Simulation summary

cubic diamond (carbon), S–S defect pair (SC–SC), charge +2, C3v symmetry; r2SCAN; mean S–C distance over 3 neighbors of the defect S with the shorter nearest-C distance: 1.655 Å; average distance to 3 neighbouring C atoms from the defect S whose closest C is further away: 1.671 Å; net spin magnetic moment: 0 Bohr magnetons